With r²SCAN+D3(BJ), we obtain for C4H3BrN2 [P2_1/c, #14] (pressurized to 3 GPa) (remark: without LO-TO splitting) an ω_max(Γ) of 3208 cm⁻¹.
Calculations on NbRuCu4 [F-43m] with HSE06 hybrid DFT yield an average volume per atom of 12.7 Å³ per atom.
Calculations on RbLiMgSe2 [I-4m2, #119] with HSE06 hybrid DFT yield a theoretical bandgap energy of 3.56 eV.
With r²SCAN+SOC, we obtain for TaRuCoNi [Pmmm, #47] a total magnetic moment per atom of 0.36 μB per atom.
With MGGAC, we obtain for Rb2CuNiCl6 [P-3m1, #164] (-1% (0001) biaxial strain) a theoretical bandgap energy of 0.00 eV.
Calculations on TaMo2S3Se3 [Cm, #8] with r²SCAN+D3(BJ) yield a min. Ta–1NN distance of 2.431 Å and a longest center-to-vertex distance in the Ta coordination polyhedron of 2.571 Å.
Calculations on CaCu2Se2 [P-3m1, #164] with r2SCAN meta-GGA yield an average volume per atom of 19.5 Å³ per atom.
Calculations on VCoFe [P4/nmm, #129] with MACE-MPA-0 (machine-learned potential) yield a K_0 of 189 GPa.
Calculations on TiV6Mn2 [C2/m, #12] with rMS-RPBEl yield an electronic DOS in a window of about ±0.2 eV centered on the Fermi energy of 0.970 states/eV per atom.
With SevenNet-l3i5 (machine-learned potential), we obtain for Ta4Ru2NiAl9 [P4mm, #99] (under biaxial strain of -4.5% in the (001) plane, other dimensions fixed) a strain energy of 75.20 meV atom⁻¹ and a mean biaxial stress (tension positive) of -19.50 GPa.
Calculations on TeSe2 [P41212] with DFT (PBEsol) yield a median ħω of optical transitions of 1.843 eV.
With TM, we obtain for Ta3WO6 [R3, #146] an electronic DOS in a window of about ±0.2 eV centered on the Fermi energy of 0.555 states/eV per atom.
With r2SCAN meta-GGA, we obtain for HfSnO4 [P-4m2, #115] a theoretical bandgap energy of 2.58 eV.
Calculations on Ta3NbN5 [Cm] with r2SCAN meta-GGA yield an average volume per atom of 11.2 Å³ per atom.
With rev-vdW-DF2, we obtain for VSn4S10 [P-3m1] a total magnetic moment per atom of 0.07 μB per atom.
With PBEsol+DMFT, we obtain for Pb2HfNbO6 [Fm-3m, #225] a largest screened d-shell local moment in the paramagnetic phase of 0.368 μB, a largest instantaneous d-electron local moment of 1.457 μB and a quasiparticle mass renormalization of 1.297.
Calculations on NbMoTi6 [P4/mmm, #123] with PBEsol+DMFT yield a theoretical bandgap energy of 0.00 eV.
With EAM (force field), we obtain for CoAu3Ni3 [Imm2, #44] an average volume per atom of 13.7 Å³ per atom.
Calculations on Sn2CdS3 [I4/mmm, #139] (I4/mmm ordering) with r2SCAN meta-GGA yield an average volume per atom of 23.7 Å³ per atom.
With r2SCAN meta-GGA, we obtain for Sc2TaNbO8 [Pnc2] (+2.4% biaxial strain in the (001) plane) a directionally averaged hole effective mass (harmonic mean) of 2.243 m_0, a strain energy of 14.22 meV atom⁻¹ and a mean biaxial stress (tension positive) of 8.298 GPa.
Calculations on Mn5Fe2Pt3 [P4/mmm, #123] with PET-OMat-S (machine-learned potential) (remark: doubtful: it relaxed to a cell whose proportions differ from the given one's by over 8%) yield a polycrystalline shear modulus in the Voigt-Reuss-Hill approximation of 52.42 GPa, a Hill-averaged Young's modulus of 137.2 GPa, an elastic stiffness constant C11 of 150.4 GPa, an elastic stiffness constant C12 of 88.75 GPa, an elastic stiffness constant C13 of 112.8 GPa and an elastic stiffness constant C33 of 152.8 GPa.
With HSE06+D3(BJ), we obtain for NbNO2F6 [C2/m] (at 0.5 GPa) a theoretical bandgap energy of 5.98 eV.
With DFT (PBEsol), we obtain for Ca2Au3Ga [R-3m] an electronic DOS in a window of about ±0.2 eV centered on the Fermi energy of 0.496 states/eV per atom, a polycrystalline shear modulus in the Voigt-Reuss-Hill approximation of 29.88 GPa, a Hill-averaged Young's modulus of 80.40 GPa, an elastic stiffness constant C11 of 126.2 GPa, an elastic stiffness constant C12 of 68.58 GPa and an elastic stiffness constant C13 of 62.67 GPa.
With DFT (PBEsol), we obtain for Ta5VCo10 [Immm, #71] a theoretical bandgap energy of 0.00 eV.